Simulation summary

InGaZnO4 in a low-density amorphous state at 5.53 g/cm³, In atom (neighbours O at 2.08, 2.15, 2.17, 2.22, 2.31 and 2.32 Å; nearest metal Zn at 3.23 Å; 2.85 Å from the defect) at interstitial H (charge +1; as a hydroxyl; nearest metals Zn at 2.6 Å, In at 2.7 Å, In at 2.8 Å, Ga at 3.2 Å and Ga at 3.2 Å)
functional: r²SCAN
remark: such values missed their lab check, which had only other elements; a learned potential made the glass; includes a lasting rearrangement of the glass
C_Q (e²qQ/h) of ¹¹⁵In: -244 MHz
EFG asymmetry parameter η: 0.85

alpha-quartz SiO2 (space group P3_221, #154), N-B pair (N_O–B_Si), charge +1, spin 1/2, about C1 symmetry, nucleus: O with 1 B at 1.33 Å and 1 Si at 1.64 Å, 2.44 Å from the atom with the most spin
functional: HSE
¹⁷O isotropic hyperfine coupling constant: -4.00 MHz
uniaxial hyperfine constant b of the oxygen-17 nucleus (A∥ = a + 2b): -4.34 MHz
CQ(¹⁷O): -5.68 MHz
EFG asymmetry parameter η: 0.72
atomic spin population (Voronoi partitioning): 0.022 electrons
Ns↑ − Ns↓ in the atom's PAW sphere: 0.001 electrons

isolated system of one neutral carbon atom and one neutral silver atom, energies in the center-of-mass system, collision at zero impact parameter, lowest state found
functional: scalar-relativistic MP2
remark: not checked against measurements
closest-approach distance at 1000 eV: 0.4127 angstrom
closest-approach distance at 3000 eV: 0.2656 angstrom

hydrogen-passivated germanium (111) surface, reaction SnH4(g) + H* → SnH3* + H2(g) (exchange with a surface group; the two bonds swap partners) at a surface Ge atom, surface cell area 1.25 nm²
functional: HSE06-D3(BJ)//r²SCAN+rVV10
remark: not checked against measurements
adsorption energy before reaction (negative if bound): -0.27 eV
reaction energy at the most stable site found, from separated reactants to separated products: -0.80 eV

aniline adsorbed on Co(0001), with a full layer of H in fcc hollows, molecular adsorption, coverage 1.19 nm⁻²
functional: r²SCAN+rVV10
remark: not checked against measurements
adsorption energy (negative if bound): -0.71 eV

amorphous In-Ga-Zn-O (In:Ga:Zn = 1:2:1), O atom (bonded to 1 In and 2 Ga; 3.78 Å from the defect) at an O vacancy holding two H (charge +2; as one H on metal and a hydroxyl; the missing O was bonded to 2 In, 1 Ga and 1 Zn; nearest metals Zn at 2.0 Å, Ga at 2.1 Å, In at 2.5 Å, In at 2.9 Å and Ga at 3.2 Å)
functional: r²SCAN
remark: such values missed their lab check; a learned potential made the glass
nuclear quadrupole coupling constant C_Q of ¹⁷O: 5.55 MHz
EFG asymmetry parameter η: 0.08

bare, unpassivated (001) surface of the C54 polymorph of TiSi2, surface Ti atom (bonded to 8 Si, and to Cl of the adsorbate; level with the adsorbate-free surface's top heavy atom; one of 2 alike) beside reacted TiCl4 (split into Cl3Ti (on Si and Ti) and Cl (on Ti)), adsorption density 0.64 nm⁻²
functional: RPBE ΔSCF on r²SCAN+rVV10 geometries
remark: its lab check passed, but had no case like this; the thin slab distorts; the surface is metastable, as it has a lower form; other products may be lower
XPS chemical shift of Ti 2p3/2 from the substrate component: 0.66 eV

second transition state in the aqueous oxidation of the Si-Sb bond of SiH2(OH)-SbH2 (a cluster model of antimony-doped silicon) by H2O2, 3 further explicit waters, etchant at 1 mol/L, multistep oxidation; at this point: Si-Sb breaks
functional: ωB97M-V/SMD//B3LYP-D4
Wiberg bond index of the Si–Sb bond to the leaving group: 0.20
central Si atomic charge (IAO): 1.30 e
leaving Sb atom charge (IAO): -0.54 e

diamond cubic Si (space group Fd-3m), Cl on Si's site, in its lowest form at each charge
functional: HSE
remark: the spin is unsure
thermodynamic transition level ε(+1/0) relative to the valence band maximum at a hydrostatic volumetric strain of -1.5%: 0.768 eV
thermodynamic transition level ε(+1/0) relative to the valence band maximum at a hydrostatic volumetric strain of +1.5%: 0.744 eV
charge transition level ε(+1/0) relative to the VBM at +2% biaxial strain in the (001) plane, most favorable defect orientation: 0.611 eV
(+1/0) charge transition level above the VBM at -1% strain under uniaxial stress along [110], most favorable defect orientation: 0.719 eV
(+1/0) charge transition level above the VBM at +1% strain under uniaxial stress along [110], most favorable defect orientation: 0.710 eV

hydroxylated m-ZrO2(-111), bridging OH coverage 4.5 nm⁻², reaction O-H* + Hf(NMe2)4 → O-Hf(NMe2)3* + HNMe2 (Hf(NMe2)4 = tetrakis(dimethylamido)hafnium) at a full inhibitor layer of aniline (bound by aniline + OH* → C6H6N* + H2O; 2.3 per nm²), supercell area 1.33 nm², p_gas = 10 Pa
functional: transition-state theory on HSE06-D3(BJ)//r²SCAN+rVV10
remark: not checked against measurements; from a constrained structure, not a true saddle; the top may be a constrained point on the way into the layer; with estimated vibrations
activation energy of the reaction from the adsorbed state, from the local Arrhenius slope at 250 °C: 0.38 eV
lg(k/s⁻¹) for the reaction starting from the adsorbed state, 250 °C: 8.4
log kb (base 10, backward reaction, s⁻¹) at 250 °C: 9.2
log10 of the reactive sticking coefficient at 250 °C: -0.9

gaseous InMe2(NH3)⁻, in loosely held pieces, anion of: amminedimethylindium
functional: ωB97M-V//ωB97X-D3(BJ)
spin degeneracy of the electronic ground state: 1

wurtzite GaN, N self-interstitial (N_i), M_tot = 2 μ_B at q = +1, M_tot = 1 μ_B at q = 0
functional: HSE
ΔQ (+1/0): 2.53 amu^½ Å
maximum atomic displacement between charge states +1 and 0: 0.32 angstrom